Calculated properties

Formula	Symmetry	Case	Theory	Energy of adsorption of fluorine from D4-corrected HSE06 [eV]
Ca₂O₈Zr₃	C2/m	(100) surface, slab: large	the study of adsorption in HSE06+D4 (starting from r2SCAN's structures)	1.93
Al₂BaHfO₆	P1̄	(001) surface	the study of adsorption in HSE06+D4 (starting from r2SCAN's structures)	2.35
scandium aluminate	C2/m	(100) surface	the study of adsorption in HSE06+D4 (starting from r2SCAN's structures)	2.42
orthorhombic CaHfO3	Pnma	(001) surface, slab: large	the study of adsorption in HSE06+D4 (starting from r2SCAN's structures)	0.39
ScInAl2O6	P2/m	(100) surface	the study of adsorption in HSE06+D4 (starting from r2SCAN's structures)	1.66
magnesium zirconate	R3̄	(0001) surface	the study of adsorption in HSE06+D4 (starting from r2SCAN's structures)	1.94